{"formula": "tetragonal VAl3(100) surface", "sg": "I4/mmm, no. 139", "case": "axes: 3.8 × 3.8 × 8.3 Å", "xc": "r²SCAN+rVV10//rev-vdW-DF2", "remark": "not checked against measurements", "electron work function [eV]": 4.6}
{"formula": "the gas-phase ion-pair formation e⁻ + MoOBr3 → MoOBr2⁺ + Br⁻ + e⁻", "xc": "ωB97M-V//ωB97X-D3(BJ)", "remark": "not checked against measurements", "thermochemical threshold E_th(0 K) [eV]": 8.45}